According to HSE12, a (100)-oriented surface of monoclinic I4 In2 Sr1 (No. 12) (12.2 Å thick film) has a computed direct band gap of 3.499 eV. According to r²SCAN+rVV10, an atomically thin sheet of tetragonal Cu2 Mo1 Se4 (No. 121) (4-layer-thick film) has a computed direct band gap of 1.353 eV. At the HSE12s+SOC level, the (11-20) surface of Ba2AuN (R-3m) (14.0 Å film) shows a computed direct band gap of 1.011 eV. At the DFT (PBEsol) level, a (110)-oriented surface of orthorhombic Hg3 Se4 Sn1 (No. 31) (11.4 Å thick film) shows a computed direct band gap of 0.849 eV. According to hybrid DFT (HSE06), tetragonal Hg3 S4 Sn1 (No. 121) has a computed direct band gap of 1.849 eV and an orientationally averaged effective hole mass (harmonic average) of 0.912 m_e. According to HISS, the (100) surface of SrTe3 (P-421m) (11.6 Å film) has a computed direct band gap of 1.608 eV. According to r²SCAN+D3(BJ)-ATM, the (010) surface of ScIn4N5 (Cm) (7.0 Å film) has a computed direct band gap of 0.999 eV. At the hybrid DFT (HSE06) level, the (010) surface of HgZn2S3 (Cmc21) (10.2 Å film) shows a computed direct band gap of 2.036 eV.